{"formula": "VIr8", "sg": "I4/mmm", "xc": "optB88-vdW", "remark": "doubtful: it includes the strain energy of another functional's geometry", "heat of formation [eV atom⁻¹]": -0.19}